crystal; symmetry; case; theory; static frequency of the softest supercell mode at 600 K from SCPH with an MLIP [cm-1]; static frequency of the softest cell-doubling mode at 600 K (SCPH, machine-learned potential) [cm-1]; lowest static optical phonon frequency at Γ (SCPH, ML potential, 600 K) [cm-1]; degree of anharmonicity at 600 K with zero-point vibrations included (SCPH, ML potential); V(600 K) from SCPH with an ML potential [Å^3/atom]; vibrational free energy at 600 K from SCPH with a machine-learned potential [meV atom⁻¹]
Sr3ZnON2; P4/mmm; temperature: 600; PET-MAD, anharmonic (SCPH), on a structure that the potential relaxed and DFT didn't; 31; 31; 82; 0.302; 18.83; -112.4